Simulation summary

Crystal & Space group & Functional & Optical reflectivity R at 450 nm [%] & Optical reflectivity R at 550 nm [%] & Optical reflectivity R at 633 nm [%] & Optical reflectivity R at 650 nm [%] \\
\hline
Y$_3$Ru$_2$Au & P4/mmm & r2SCAN & 43 & 49 & 50 & 52 \\
Zr$_3$TaTe$_8$ & R$\bar{3}$m & r2SCAN+rVV10 & 26 & 25 & 36 & 39 \\